{"compound": "A-type Y2O3", "space_group": "P-3m1", "system": "-0.5% biaxial strain in the (0001) plane", "method": "PBEsol", "hole mass (harmonic mean over directions) [m_e]": 0.869}
{"compound": "ordered Si0.5Sn0.5", "space_group": "F-43m", "system": "uniaxial strain ε = +2% along [111]", "method": "PBE", "remark": "doubtful: the gap is so narrow that the bands may be inverted", "hole mass (harmonic mean over directions) [m_e]": 0.040}
{"compound": "zinc-blende BeS", "space_group": "F-43m", "method": "PBE+SOC", "hole mass (harmonic mean over directions) [m_e]": 0.462}
{"compound": "SiO2", "space_group": "P6222", "system": "+1% uniaxial strain along [0001]", "method": "PBEsol", "remark": "doubtful", "hole mass (harmonic mean over directions) [m_e]": 2.624}
{"compound": "ordered PbZr0.5Ti0.5O3", "space_group": "P4mm", "system": "-3% equibiaxial strain in (100), other strain components zero", "method": "GLLB-SC", "hole mass (harmonic mean over directions) [m_e]": 0.565}
{"compound": "MgZnO2", "space_group": "C2/m", "system": "+3% biaxial strain in the (001) plane", "method": "r²SCAN", "hole mass (harmonic mean over directions) [m_e]": 1.569}
{"compound": "magnesium zinc oxide (MgZn2O3)", "space_group": "Imm2", "system": "5 GPa", "method": "PBE", "remark": "doubtful", "hole mass (harmonic mean over directions) [m_e]": 0.688}
{"compound": "yttrium indium gallium oxide (YInGa2O6)", "space_group": "P-3m1", "system": "under biaxial strain of +3% in the (0001) plane", "method": "LDA", "hole mass (harmonic mean over directions) [m_e]": 1.930}
{"compound": "Na2GeO2", "space_group": "C2/c", "method": "PBEsol", "hole mass (harmonic mean over directions) [m_e]": 3.479}
{"compound": "ordered Sn0.5Ge0.5O2", "space_group": "Pmn21", "system": "under biaxial strain of +2% in the (010) plane", "method": "PBE", "hole mass (harmonic mean over directions) [m_e]": 3.113, "mean in-plane stress, positive in tension [GPa]": 5.509}
{"compound": "lead zirconium tin oxide (Pb2ZrSnO6)", "space_group": "Cm", "system": "+2.4% equibiaxial strain in (001), other strain components zero", "method": "LAK", "remark": "doubtful", "hole mass (harmonic mean over directions) [m_e]": 1.536}
{"compound": "Lu3CuS3Te2", "space_group": "P-62m", "system": "under biaxial strain of -1.5% in the (10-10) plane", "method": "PBEsol+D3", "hole mass (harmonic mean over directions) [m_e]": 0.583}
{"compound": "zirconium selenide (ZrSe2)", "system": "2D sheet", "method": "PW91", "hole mass (harmonic mean over directions) [m_e]": 0.178}
{"compound": "ordered K0.5Li0.5NbO3", "space_group": "R3", "method": "optB88-vdW", "remark": "doubtful", "hole mass (harmonic mean over directions) [m_e]": 2.588}
{"compound": "ScPbPI2", "space_group": "P-6m2", "method": "LDA", "hole mass (harmonic mean over directions) [m_e]": 0.702}
{"compound": "barium titanium oxide (BaTiO3)", "space_group": "C2221", "system": "uniaxial strain ε = +1.5% along [001]", "method": "PBE", "hole mass (harmonic mean over directions) [m_e]": 1.792, "energy relative to the unstrained cell [meV/atom]": 1.979, "uniaxial stress, positive in tension [GPa]": 3.259}
{"compound": "InLi3H8N4", "space_group": "I-4", "method": "PBEsol", "hole mass (harmonic mean over directions) [m_e]": 2.353}
{"compound": "barium zirconium titanium oxide (Ba3ZrTi2O9)", "space_group": "Pmm2", "system": "uniaxial strain ε = +2% along [001]", "method": "SCAN", "remark": "doubtful", "hole mass (harmonic mean over directions) [m_e]": 1.378}
{"compound": "lanthanum yttrium aluminum oxide (La2YAl3O9)", "space_group": "Cmmm", "method": "PBE", "hole mass (harmonic mean over directions) [m_e]": 0.867}
{"compound": "barium lead zirconium oxide (BaPbZr2O6)", "space_group": "I4mm", "method": "PBEsol", "remark": "doubtful", "hole mass (harmonic mean over directions) [m_e]": 1.085}
{"compound": "barium sulfide (BaS2)", "space_group": "C2/c", "system": "[100], [010] shear strain component = +2.25%", "method": "PBE", "remark": "doubtful", "hole mass (harmonic mean over directions) [m_e]": 1.526}
{"compound": "barium strontium niobium oxide (Ba3SrNb2O9)", "space_group": "P63/mmc", "system": "4 GPa", "method": "WC", "hole mass (harmonic mean over directions) [m_e]": 2.250}
{"compound": "ordered ZnSn0.5Ge0.5N2", "space_group": "Pc", "system": "uniaxial strain ε = +0.75% along [001]", "method": "PBE", "remark": "doubtful: the differences between the cells may be largely numerical noise or rounding", "hole mass (harmonic mean over directions) [m_e]": 0.273}
{"compound": "magnesium lutetium oxide (MgLu2O4)", "space_group": "I4/mmm", "method": "SCAN", "hole mass (harmonic mean over directions) [m_e]": 1.327}
{"compound": "Pb6S3SeTe2", "space_group": "C2/m", "method": "r²SCAN", "remark": "doubtful", "hole mass (harmonic mean over directions) [m_e]": 0.141}
{"compound": "ordered CuIn0.5Ga0.5O2", "space_group": "C2/m", "method": "AM05+U", "remark": "doubtful", "hole mass (harmonic mean over directions) [m_e]": 2.132}
{"compound": "Li8S3O", "space_group": "Pm-3m", "method": "PBE", "hole mass (harmonic mean over directions) [m_e]": 0.797}
{"compound": "Sc2Ge2Te5", "space_group": "P-3m1", "method": "LDA", "hole mass (harmonic mean over directions) [m_e]": 0.639}
{"compound": "defect chalcopyrite HgGa2Se4", "space_group": "I-4", "system": "under biaxial strain of -2% in the (110) plane", "method": "GLLB-SC", "hole mass (harmonic mean over directions) [m_e]": 0.289}
{"compound": "H2SeO3", "space_group": "P1", "method": "rev-vdW-DF2", "remark": "doubtful", "hole mass (harmonic mean over directions) [m_e]": 2.927}
{"compound": "SnGe3SSe3", "space_group": "Pm", "method": "rev-vdW-DF2", "hole mass (harmonic mean over directions) [m_e]": 0.311}
{"compound": "WMoSe3Te", "space_group": "P3m1", "system": "-1% biaxial strain in the (0001) plane", "method": "PBE+D3(BJ)", "hole mass (harmonic mean over directions) [m_e]": 1.933, "energy relative to the unstrained cell [meV/atom]": 2.999, "mean in-plane stress, positive in tension [GPa]": -2.184}